Calculated properties

According to LDA + Landauer transport, Mn solute at the Cu Σ5(310)[001] STGB (fcc) (substituting for Cu, 1.24 solute atoms per nm²) (remark: the same calculation in r2SCAN missed its lab check on pure metals' clean boundaries; the functionals differ widely on the added resistance; what a magnetic solute adds depends strongly on the functional; may not be converged) has a specific resistance for spin-up electrons of 0.302 fΩ m² and a spin-resolved specific resistance (spin down) of 0.439 fΩ m².